First-principles data

According to OFR2, the Ti-Ag-Ga compound TiAgGa2 [P4/mmm] (using the ZrAgGa2 cell parameters) has a calculated bandgap energy of 0.00 eV.
According to TM, TiPtSi (titanium platinum silicide) [F-43m] (at a pressure of 3 GPa) has a calculated bandgap energy of 1.00 eV.
According to HSE, AgGeSiP3 [P1] (remark: doubtful) has a calculated bandgap energy of 0.41 eV.
According to HSE, InAl3P3As [Amm2] (at 0.5 GPa) has a calculated bandgap energy of 1.58 eV.